tetragonal Al1 N2 Sc1 (P-4m2)
functional: PBEsol on HSE06 bands + SOC
300 K hole mobility μ_p, avg. over crystal directions: 51.46 cm²/(V s)
in-plane (ab) hole mobility at room temperature: 29.66 cm²/(V s)
c-axis hole mobility at room temperature: 95.06 cm²/(V s)
μ_h (strain-plane average, 300 K): 29.66 cm²/(V s)
hole drift mobility perpendicular to the plane of strain (T = 300 K): 95.06 cm²/(V s)

rhombohedral S1 Te1 Zn2 (R3m), (0001) biaxial strain, ε = +2.25%
functional: HSE06@PBE
calculated direct band gap: 1.150 eV